Task: estimate the r2SCAN+rVV10 result for K<sub>2</sub>LiTl<sub>3</sub>Cl<sub>6</sub> (C2/m).
Answer: nearest-neighbour Li–Cl distance 2.61 Å, nearest-neighbour K–Cl distance 3.05 Å and nearest-neighbour Tl–Cl distance 3.07 Å

Q: What does r²SCAN give for LaMg<sub>4</sub>Ag (P-62m)?
A: The compression modulus is 46 GPa.